First-principles data

crystal & symmetry & case & functional & remark & result \\
\hline
hydroxylated monoclinic HfO2(001), with 7.6 bridging OH per nm², then modified (OH replaced by Cl: 0.9 per nm²) & - & recoil ejection of HfCl from the surface, kick along the outward normal to the group HfCl as a whole with ligands that it shared with its neighbours, which has 5 Hf-O and 1 Cl-Hf bonds to the surface and whose Hf lies 1.80 Å below the highest atom, 1.06 nm² cell at 0 K & r²SCAN molecular dynamics & not checked against measurements; may be off, as the trajectory didn't conserve energy well & outward kinetic energy left to the HfClO(OH) once it has escaped (estimated after a recoil of 18.21 eV) 1.79 eV \\
β-Si3N4(0001) with 6.0 NH2 and 6.0 NH per nm², then modified (NH2 replaced by Br: 0.7 per nm²) & - & recoil ejection of SiBr from the surface, kick along the outward normal to the group SiBr as a whole, which has 3 Si-N bonds to the surface and whose Si lies 2.30 Å below the highest atom, 1.50 nm² cell at 0 K, one trajectory after a recoil of 64.16 eV & r²SCAN molecular dynamics & - & gain in potential energy (at 36.67 fs) 13.97 eV; gain in potential energy (at 41.91 fs) 15.09 eV; gain in potential energy (at 87.02 fs) 17.73 eV; gain in potential energy (at 105.52 fs) 17.28 eV \\
magnesium monoxide & - & titanium-nitrogen pair (TiMg–NO), charge 0, spin 1/2, about C4v symmetry, nucleus: O with 5 Mg at 2.12 to 2.14 Å and 1 Ti at 2.20 Å, 2.2 Å from the atom with the most spin & HSE06 & - & isotropic ¹⁷O hyperfine coupling a 0.10 MHz; axial ¹⁷O hyperfine coupling b (A∥ = a + 2b) -0.47 MHz; quadrupole coupling eQVzz/h of ¹⁷O -0.18 MHz; field-gradient asymmetry η 0.00; net spin on the atom (in its Voronoi cell) -0.001 electrons; net p spin on the atom (in its PAW sphere) -0.004 electrons \\
α-Al2O3 & R-3c & Ga on Al's site next to La on Al's site, charge +1, spin 1/2, about C1 symmetry, nucleus: O with 4 Al at 1.86 to 1.99 Å, 2.52 Å from the atom with the most spin & HSE06 & - & isotropic ¹⁷O hyperfine coupling a -6.06 MHz; axial ¹⁷O hyperfine coupling b (A∥ = a + 2b) -7.52 MHz; quadrupole coupling eQVzz/h of ¹⁷O 2.07 MHz; field-gradient asymmetry η 0.59; net spin on the atom (in its Voronoi cell) 0.040 electrons; net s spin on the atom (in its PAW sphere) 0.001 electrons \\
reactant complex of the gas-phase protolysis WHCp2F + HF → WCp2F2 + H2 & - & singlet & ωB97X-D3(BJ) & - & W-H distance (bond that the reaction breaks) 1.69 Å; W-H Mayer bond order (bond that the reaction breaks) 0.88; H-F distance (bond that the reaction breaks) 0.97 Å; H-F Mayer bond order (bond that the reaction breaks) 0.84; W-F distance (bond that the reaction forms) 3.62 Å; W-F Mayer bond order (bond that the reaction forms) 0.08 \\
cluster of 5 tantalum atoms on a silanized, (101)-oriented α-cristobalite SiO2 substrate with 2.4 trimethylsilyloxy and 2.4 OH groups per square nanometre & - & lowest flat-lying form & r²SCAN+rVV10 & may include a change of the surface itself; an atom lies within the surface; the flat form isn't level & shortest Ta-Ta distance within the cluster 2.40 Å; shortest distance to a surface H atom 2.01 Å; net Bader charge on the cluster 1.67 e; net Hirshfeld spin moment on the cluster 0.9 μB; adhesion energy against the free cluster frozen in this shape (positive if bound) 3.63 eV \\
zinc monoxide & - & vacancy-copper pair (VZn–CuZn), net spin 4 μB at charge +1 and 3 μB at charge 0 & r2SCAN & the spin is unsure; one charge would lose its carrier to a band; such values missed their lab check & relaxation energy (charge +1, from the geometry of charge 0) 0.23 eV; Huang Rhys factor (charge +1, from the geometry of charge 0) 4.0; effective phonon energy (charge +1, along the +1/0 configuration coordinate) 21 meV; relaxation energy (charge 0, from the geometry of charge +1) 0.23 eV; Huang Rhys factor (charge 0, from the geometry of charge +1) 4.1; effective phonon energy (charge 0, along the +1/0 configuration coordinate) 23 meV \\
3C-SiC & F-43m & C on Si's site next to N on C's site, 3C polytype, charge 0, spin 1/2, about C3v symmetry, nucleus: C with 4 Si at 1.88 to 1.89 Å, 5.12 Å from the atom with the most spin & DD-PBE0 on HSE06 geometries & - & isotropic ¹³C hyperfine coupling a 11.3 MHz; axial ¹³C hyperfine coupling b (A∥ = a + 2b) 0.12 MHz; net spin on the atom (in its Voronoi cell) 0.003 electrons \\
octafluorocyclobutane adsorbed on chlorinated rutile TiO2(110), with 2.6 terminal Cl and 2.6 bridging Cl per nm² & - & coverage 0.87 per nm², intact & r²SCAN+rVV10 & - & net Bader charge on the adsorbate -0.04 e; vacuum level shift on adsorption -0.31 eV \\
zircon-type hafnium(IV) silicate & - & nitrogen at the oxygen position (NO), net spin 0 μB at charge +5 and 1 μB at charge +4, in a metastable form at charge +4 & HSE06 & it has rearranged away from the named sites; the same atoms are lower as another defect; a lower electronic state was found; an unsure charge correction; such values missed their lab check & relaxation energy (charge +5, from the geometry of charge +4) 3.54 eV; relaxation energy (charge +4, from the geometry of charge +5) 0.51 eV \\
amorphous mixed oxide of indium, gallium and zinc in the atomic proportions 1:4:1 & - & O atom (bonded to 2 Ga and 1 Zn; 2.66 Å from the defect) at an O vacancy (charge 0; the missing O was bonded to 2 Ga and 1 Zn; nearest metals Ga at 1.6 Å, Zn at 1.7 Å, Ga at 2.2 Å, Ga at 2.6 Å and In at 3.3 Å) & r2SCAN & not checked against measurements; a learned potential made the glass; with the core hole its sign may differ & initial-state O 1s binding-energy shift (relative to its element's mean in the defect-free film) -0.21 eV; initial-state O 1s binding-energy shift (relative to the same atom without the defect) 0.04 eV \\
amorphous mixed oxide of indium, gallium and zinc in the atomic proportions 1:3:6 & - & Ga atom (neighbours O at 1.81, 1.84, 1.87 and 1.87 Å; nearest metal Zn at 2.84 Å; 4.39 Å from the defect) at an O vacancy holding one H (charge 0; as H on metal; the missing O was bonded to 1 In, 1 Ga and 1 Zn; nearest metals Ga at 2.1 Å, Zn at 2.2 Å, In at 2.2 Å, Zn at 3.3 Å and Zn at 3.5 Å) & r2SCAN & a learned potential made the glass; it may ionize in a larger cell; this form is never the stable one in HSE06 & net s spin on the atom (in its PAW sphere) 0.004 electrons; net p spin on the atom (in its PAW sphere) 0.003 electrons; net d spin on the atom (in its PAW sphere) 0.001 electrons \\
Co on Ru(0001)-supported pseudomorphic bilayer Ag (one adatom) & - & - & r²SCAN+rVV10 & this method missed its lab check on metal adatoms; a lower site may have been missed; the adatom is metastable, as it's lower once it enters or rearranges the surface; the adatom is partly embedded, or the surface buckles under it; the added element's arrangement is assumed & adsorption energy from the free atom (negative if bound) -2.717 eV \\
amorphous mixed oxide of indium, gallium and zinc in the atomic proportions 2:1:1 & - & O atom (bonded to 2 In and 1 Zn; 2.79 Å from the defect) at an O vacancy holding one H (charge -1; as H on metal; the missing O was bonded to 1 In, 1 Ga and 1 Zn; nearest metals Ga at 1.5 Å, In at 1.9 Å, Zn at 2.4 Å, Ga at 3.4 Å and Ga at 3.6 Å) & HSE06 on r²SCAN geometries & such values missed their lab check; a learned potential made the glass; it may ionize in a larger cell; metals trap two of the electrons, and in HSE06 such forms are almost never as stable as charge +1 & quadrupole coupling C_Q of ¹⁷O -4.15 MHz \\
glassy SiO_x at x = 1.5 (Si44O66 structural model) & - & one HF molecule & r²SCAN+rVV10 & not checked against measurements; the glass is a bond-switching model; in some cells a lower path may be missing & barrier to permeation (highest point of the easiest path through the glass, relative to the free gas, median over 5 cells) 0.06 eV; barrier to permeation with zero-point energy (highest point of the easiest path through the glass, relative to the free gas, median over 5 cells) 0.14 eV; barrier to diffusion (highest point of the easiest path through the glass, relative to the lowest site, median over 5 cells) 0.69 eV; barrier to diffusion with zero-point energy (highest point of the easiest path through the glass, relative to the lowest site, median over 5 cells) 0.70 eV \\
A-type lanthanum sesquioxide & - & yttrium-germanium pair (YLa–GeLa), charge 0, spin 1/2, about Cs symmetry, nucleus: La with 7 O at 2.38 to 2.72 Å, 3.91 Å from the atom with the most spin, mean of 2 alike & r²SCAN on HSE06 geometries & this charge is never the stable one & net spin on the atom (in its Voronoi cell) 0.005 electrons \\
Ir(cod)Cp adsorbed on Ir(111) precovered with 1.2 (Cp) per nm² & - & 1.61 nm² cell, cod: 1,5-cyclooctadiene & rev-vdW-DF2 & this method missed its lab check on clean surfaces & formation energy (against Ir(cod)Cp(g)) -1.05 eV \\
gaseous CuCp(OH) & - & name: (cyclopentadienyl)(hydroxo)copper & G0W0@ωB97X-D3(BJ)//ωB97X-D3(BJ) & not checked against measurements & binding energy of occupied level 25 (counted from the highest, with levels of like energy grouped) 28.8 eV \\
a-Ga2O3 & - & O atom (bonded to 3 Ga; 3.60 Å from the defect) at interstitial H (charge -1; as a hydroxyl; nearest metals Ga at 2.3 Å, Ga at 2.5 Å, Ga at 2.7 Å, Ga at 2.8 Å and Ga at 3.0 Å) & HSE06 on r²SCAN geometries & such values missed their lab check; a learned potential made the glass; metals trap two of the electrons; includes a lasting rearrangement of the glass & quadrupole coupling C_Q of ¹⁷O 5.37 MHz \\
interstitial H in amorphous In-Al-Zn-O with an In:Al:Zn atomic ratio of 3:1:2 & - & mean over O sites bonded to 2 Al + 1 Zn & r2SCAN & a learned potential made the glass; not checked against measurements & energy relative to the average O site (charge +1) 0.54 eV \\
AlN(10-10), with one NH2 on each top Al and one H on each top N & - & band of the N-H stretch of NH bonded to three Al (one mode per cell) at the reacting site before the step N-H* + N-Hf(NH2)3* → (N)2Hf(NH2)2* + NH3 (earlier: HfCl4 binds at N-H and loses Cl as HCl, then NH3 replaces the grafted group's Cl with NH2, releasing HCl (three times)), 0.9 nm² cell & rev-vdW-DF2 & not checked against measurements & infrared intensity (per cell, field normal to the surface) 4.0 km/mol \\
amorphous indium gallium oxide with an atomic In:Ga ratio of 1:1 & - & In atom (bonded to 4 O and 1 H; to 5 O without the defect; 2.12 Å from the defect) at an O vacancy holding one H (charge +1; as H on metal; the missing O was bonded to 1 In and 2 Ga; nearest metals Ga at 1.9 Å, In at 2.2 Å, Ga at 2.4 Å, Ga at 2.9 Å and Ga at 3.5 Å) & r2SCAN & not checked against measurements; a learned potential made the glass; without the cell's charged background, about 0.2 eV higher per unit of positive charge; with the core hole its sign may differ & initial-state In 1s binding-energy shift (relative to its element's mean in the defect-free film) 0.76 eV; initial-state In 1s binding-energy shift (relative to the same atom without the defect) 0.53 eV \\
AlCl3* → AlCl2* + Cl* over Al-terminated Al3Ti(110) in the presence of 8.6 CH3 per nm² & - & 1.4 nm² cell & harmonic transition-state theory on r²SCAN+rVV10//rev-vdW-DF2 & the same calculation in rev-vdW-DF2 missed its lab check on clean surfaces' barriers; the layer has a lower arrangement that the search missed; the barrier may be far too high, as the path may not begin at the reactant's lowest pose; the surface itself rearranges; counts from the reactant's rearranged layer; the top may be too high, as its layer is in a higher form than the reactant's; the layer is metastable; only an estimate, as no saddle converged; may be too fast, as any rise to the separated fragments isn't counted & log10 of the reaction probability per collision from the gas (300 °C, if the layer doesn't block it) -15.0 \\
ordered Hf0.5Zr0.5O2 & Pc, no. 7 & strontium-carbon pair (SrHf–CO), polar orthorhombic phase, Hf and Zr in alternate (001) planes, charge -1, spin 1/2, on the O site with 2 Hf and 1 Zr at a mean 2.11 Å, about C1 symmetry, nucleus: O with 2 Zr at 2.05 to 2.18 Å and 1 Hf at 2.12 Å, 2.83 Å from the atom with the most spin & PBEsol on HSE06 geometries & - & isotropic ¹⁷O hyperfine coupling a -11.5 MHz; axial ¹⁷O hyperfine coupling b (A∥ = a + 2b) -3.89 MHz; quadrupole coupling eQVzz/h of ¹⁷O 1.74 MHz; net spin on the atom (in its Voronoi cell) 0.029 electrons \\
cubic yttrium sesquioxide & Ia-3, no. 206 & silicon at the yttrium position (SiY), charge +2, spin 1/2, on the Y site with 6 O at a mean 2.28 Å, about C1 symmetry & DD-PBE0 on HSE06 geometries & - & net spin on all the O atoms 1.03 electrons; net spin on all the Si atoms 0.00 electrons; net spin on all the Y atoms -0.03 electrons \\
SiO2 layer on Si0.75Ge0.25(110) strained to match silicon in-plane & - & Si dangling bond (backed by three Si, a centre of the Pb family) with N in place of the Si near the interface, 1.0 Å into the Si0.75Ge0.25 from interface 1 & HSE06 & one site in one model & net spin moment (charge state 0) 0.00 μB; length of the N atom's shortest bond, to Si (charge state 0) 1.824 Å; intrinsic atomic orbital (IAO) charge of the N atom (charge state 0) -1.00 e \\
amorphous In-Zn oxide (In:Zn = 2:1) & - & In atom (bonded to 6 O at 2.09 to 2.37 Å), defect-free, quenched sample 3 & r2SCAN & such values missed their lab check, which had only other elements; a learned potential made the glass & quadrupole coupling C_Q of ¹¹⁵In -225 MHz; field-gradient asymmetry η 0.45 \\
θ-TaN(0001), with a full layer of NH in the places of the next N & - & reaction N-H* + MoO2Cl2 → N-MoO2Cl* + HCl (first ligand exchange), 0.89 nm² cell & r²SCAN+rVV10 & a structure isn't fully relaxed; its electronic state is in doubt & zero-point correction to the activation barrier (from the adsorbed state) -0.14 eV; zero-point correction to the adsorption energy before reaction -0.01 eV \\
Cu(acac)2 adsorbed on Al-terminated θ-CuAl2(001) precovered with 16.4 H per nm² & - & 1.83 nm² cell, acac: acetylacetonate & rev-vdW-DF2 & the surface itself rearranges; the layer rearranges into a higher form than its reference, and a lower one may exist; may include a further rebuilding of the surface & shortest bond from adsorbate Cu to surface Cu 2.34 Å; shortest bond from adsorbate Cu to surface Al 2.56 Å; shortest bond from adsorbate O to surface Al 1.85 Å; longest C-C bond length within the adsorbate 1.49 Å; longest Cu-O bond length within the adsorbate 2.23 Å; longest C-O bond length within the adsorbate 1.32 Å \\
θ_O = 0.5 ML on W(110), threefold hollow sites, (2×1) & - & band of the umbrella of CH3 bonded to N (mixed with the antisymmetric deformation of CH3 bonded to N; 2 modes per cell) at the reacting site after the step SiMe3(NMe2) → SiMe3* + NMe2*, 1.1 nm² cell & r²SCAN+rVV10 & such values missed their lab check in r2SCAN+rVV10; the product may have lower forms & harmonic wavenumber (intensity-weighted mean) 1398 cm-1; harmonic wavenumber with D in place of H 1014 cm-1 \\
isolated W adatom on Ta(110) whose top layer contains Cr at a fraction of 1/4 & - & - & transition-state theory on RPBE with PBEsol's prefactor & not checked against measurements; the added element's arrangement is assumed; the prefactor is assumed, and may be tenfold off & rate per path of exchange with a surface atom (25 °C) 0.00032 s⁻¹; rate per path of exchange with a surface atom (100 °C) 0.49 s⁻¹; rate per path of exchange with a surface atom (250 °C) 2000 s⁻¹; rate per path of exchange with a surface atom (400 °C) 210000 s⁻¹ \\
monoclinic (P21/c) Hf0.75Zr0.25O2 with Ba on 6.25% of the cation sites and compensating vacancies on 3.12% of the O sites & - & stress-free, one quasi-random Hf23Zr7Ba2O62 cell & PBEsol & not checked against measurements & mean optical permittivity 5.01 \\